[HSE06] tetragonal UIr₂Si₂ (P4/nmm, no. 129) (remark: not the ground state; doubtful: it includes the strain energy of another functional's geometry): formation energy = -1.17 eV atom⁻¹
[PET-OMat-S (machine-learned potential)] tetragonal Nb₃Ag (P4/nmm, no. 129): formation energy = 0.09 eV atom⁻¹
[SCAN] tetragonal Hf₂VSi₂ (P4/mbm, no. 127): formation energy = -0.74 eV atom⁻¹
[r2SCAN] orthorhombic Mo₂NiCuAl₄ (Amm2, no. 38): formation energy = -0.25 eV atom⁻¹
[optB88-vdW] orthorhombic Sr₂Cu₂CdGe₃ (Amm2, no. 38): formation energy = -0.34 eV atom⁻¹
[r2SCAN+D3(BJ)] NbPt2SSe5 (P3m1): formation energy = -0.63 eV atom⁻¹
[r2SCAN] orthorhombic MgCd₄Zn₂Te₇ (Imm2, no. 44): formation energy = -0.62 eV atom⁻¹
[PBEsol] hexagonal CrFe₃ (P6̄m2, no. 187): formation energy = 0.07 eV atom⁻¹
[rev-vdW-DF2] monoclinic ZrTeSe₄ (C2/m, no. 12): formation energy = -0.67 eV atom⁻¹
[r2SCAN] Mn3Ge (P63/mmc) (remark: doubtful): formation energy = -0.08 eV atom⁻¹
[r2SCAN+rVV10] triclinic PtSnSe₃ (P1, no. 1), P1 configuration: formation energy = -0.25 eV atom⁻¹
[HSE06] Sc2Cu2Al (Immm): formation energy = -0.36 eV atom⁻¹